Simulation summary

formula; symmetry; system; functional; remark; result
Sc2SeS2; Immm; -; G0W0 with spin-orbit coupling; -; computed band gap 2.48 eV
SmMn2O5; Pbam; -; PBEsol+U; without LO-TO splitting; ω_max(Γ) 668 cm-1
rhombohedral Cr3Tc2C4(10-11) surface; No. 160; non-spin-polarized; r²SCAN; -; surface energy per unit area 2.95 J/m2
trigonal KMg2ScS4(01-14) surface; No. 164; -; r²SCAN; -; surface energy per unit area 0.58 J/m2
hexagonal YSi2; -; -; r²SCAN; -; "hyperbolic bandwidth 0.00 eV; chroma 4; CIE 1976 lightness (L*) 87; a* 0.00; CIELAB yellow-blue coordinate b* 4; minimum plasma energy over polarizations 5.28 eV"
monoclinic TlBiO2; No. 8; -; rev-vdW-DF2; -; formation energy -0.98 eV/atom
Lu3Cu6ScIn2O12; P-31m; -; r²SCAN+U; -; computed band gap 1.86 eV
monoclinic Sr4Pt5Cd; No. 12; -; linear response in r²SCAN; -; electron-phonon coupling constant λ (r2SCAN) 0.51
tetragonal Ti3Co2Cu2Sb4; No. 115; -; r²SCAN; -; "shear modulus μ 62 GPa; Young's modulus 158 GPa"
rhombohedral BaSr3Zn4Sn19; No. 161; -; r²SCAN+rVV10; -; "ρ_calc 5.68 g/cm3; ΔE vs. competing phases 58 meV/atom; atomisation energy per atom 3.24 eV/atom"
monoclinic AsSe2; No. 12; -; r²SCAN; -; volume per atom 25.1 A^3/atom
HfPd2Ag3; P4/mmm; -; r²SCAN; -; magnetic moment per atom 0.00 μB per atom